## RuAl [Pm-3m], (111) biaxial tension, equal in-plane strains, zero out-of-plane normal stress
RPBE results
mean in-plane Cauchy stress at a biaxial strain of 0.8%: 3.07 GPa
mean in-plane Cauchy stress at a biaxial strain of 2%: 7.37 GPa
mean in-plane Cauchy stress at a biaxial strain of 4%: 13.7 GPa
mean in-plane Cauchy stress at a biaxial strain of 6%: 18.9 GPa
mean in-plane Cauchy stress at a biaxial strain of 8%: 23.1 GPa

## C [Fd-3m], (110) biaxial tension, equal in-plane strains, zero out-of-plane normal stress
r2SCAN meta-GGA results
mean in-plane Cauchy stress at a biaxial strain of 0.8%: 9.81 GPa
mean in-plane Cauchy stress at a biaxial strain of 2%: 23.4 GPa
mean in-plane Cauchy stress at a biaxial strain of 4%: 42.8 GPa
mean in-plane Cauchy stress at a biaxial strain of 6%: 58.7 GPa
mean in-plane Cauchy stress at a biaxial strain of 8%: 71.2 GPa
mean in-plane Cauchy stress at a biaxial strain of 10%: 80.8 GPa

## CoSi2 [Fm-3m], fluorite structure, equibiaxial tensile strain in the (111) plane, relaxed along the plane normal
r2SCAN meta-GGA results
mean in-plane Cauchy stress at a biaxial strain of 0.8%: 2.87 GPa
mean in-plane Cauchy stress at a biaxial strain of 2%: 7.06 GPa
mean in-plane Cauchy stress at a biaxial strain of 4%: 13.5 GPa

## GaAs [F-43m], in biaxial tension in (110), equal strains in the plane, free along its normal
DFT (PBEsol) results
mean in-plane Cauchy stress at a biaxial strain of 0.8%: 1.19 GPa
mean in-plane Cauchy stress at a biaxial strain of 2%: 2.85 GPa
mean in-plane Cauchy stress at a biaxial strain of 4%: 5.32 GPa
mean in-plane Cauchy stress at a biaxial strain of 6%: 7.39 GPa
mean in-plane Cauchy stress at a biaxial strain of 8%: 8.99 GPa
mean in-plane Cauchy stress at a biaxial strain of 10%: 10.3 GPa

## Al [Fm-3m], (110) biaxial tension, equal in-plane strains, zero out-of-plane normal stress
DFT (PBEsol) results
mean in-plane Cauchy stress at a biaxial strain of 0.8%: 1.05 GPa
mean in-plane Cauchy stress at a biaxial strain of 2%: 2.51 GPa
mean in-plane Cauchy stress at a biaxial strain of 4%: 4.71 GPa
mean in-plane Cauchy stress at a biaxial strain of 6%: 6.57 GPa
mean in-plane Cauchy stress at a biaxial strain of 8%: 8.13 GPa
mean in-plane Cauchy stress at a biaxial strain of 10%: 9.35 GPa

## NiAl [Pm-3m], (110) biaxial tension, equal in-plane strains, zero out-of-plane normal stress
DFT (PBEsol) results
mean in-plane Cauchy stress at a biaxial strain of 0.8%: 2.67 GPa
mean in-plane Cauchy stress at a biaxial strain of 2%: 6.17 GPa
mean in-plane Cauchy stress at a biaxial strain of 4%: 11.1 GPa
mean in-plane Cauchy stress at a biaxial strain of 6%: 14.7 GPa
mean in-plane Cauchy stress at a biaxial strain of 8%: 17.3 GPa
mean in-plane Cauchy stress at a biaxial strain of 10%: 18.9 GPa

## SiO2 [P3_121], α-quartz prototype, biaxial tensile loading, εxx = εyy, σzz = 0, z ⊥ (11-20)
DFT (PBEsol) results
remark: past the peak, where the crystal may have given way; past the first instability in r2SCAN
mean in-plane Cauchy stress at a biaxial strain of 26.5%: 37.1 GPa

## TaN [P-6m2], WC prototype, isotropic in-plane tensile strain in (0001), out-of-plane dimension relaxed
DFT (PBEsol) results
remark: past the first instability in r2SCAN
mean in-plane Cauchy stress at a biaxial strain of 16%: 66.3 GPa
mean in-plane Cauchy stress at a biaxial strain of 18%: 67.9 GPa
mean in-plane Cauchy stress at a biaxial strain of 20%: 68.5 GPa
mean in-plane Cauchy stress at a biaxial strain of 22%: 68.4 GPa
mean in-plane Cauchy stress at a biaxial strain of 24%: 67.7 GPa
mean in-plane Cauchy stress at a biaxial strain of 26%: 66.5 GPa

## GaN [P63mc], wurtzite structure, in biaxial tension in (10-10), equal strains in the plane, free along its normal
RPBE results
remark: past the first instability in r2SCAN
mean in-plane Cauchy stress at a biaxial strain of 14%: 26.4 GPa
mean in-plane Cauchy stress at a biaxial strain of 14.9%: 26.6 GPa
mean in-plane Cauchy stress at a biaxial strain of 16%: 26.5 GPa
mean in-plane Cauchy stress at a biaxial strain of 18%: 25.9 GPa

## Ga2O3 [C2/m], β-gallia type, b < c < a setting, β = 104°, biaxially strained with εxx = εyy ≥ 0 and σzz = 0, z normal to (100)
r2SCAN meta-GGA results
remark: past the first instability in r2SCAN
mean in-plane Cauchy stress at a biaxial strain of 8%: 15.6 GPa
mean in-plane Cauchy stress at a biaxial strain of 8.6%: 15.7 GPa
mean in-plane Cauchy stress at a biaxial strain of 9%: 15.7 GPa
mean in-plane Cauchy stress at a biaxial strain of 9.2%: 15.6 GPa
mean in-plane Cauchy stress at a biaxial strain of 9.5%: 15.1 GPa
mean in-plane Cauchy stress at a biaxial strain of 10%: 13.4 GPa

## Ge [Fd-3m], in biaxial tension in (110), equal strains in the plane, free along its normal
DFT (PBEsol) results
mean in-plane Cauchy stress at a biaxial strain of 12%: 10.7 GPa
mean in-plane Cauchy stress at a biaxial strain of 14%: 11.1 GPa
mean in-plane Cauchy stress at a biaxial strain of 16%: 11.0 GPa

## Si3N4 [P6_3/m], beta-Si3N4 lattice, stretched by the same strain along two orthogonal axes in (11-20), thickness free to change
DFT (PBEsol) results
mean in-plane Cauchy stress at a biaxial strain of 12%: 39.4 GPa
mean in-plane Cauchy stress at a biaxial strain of 14%: 42.8 GPa
mean in-plane Cauchy stress at a biaxial strain of 16%: 45.6 GPa
mean in-plane Cauchy stress at a biaxial strain of 16.2%: 45.8 GPa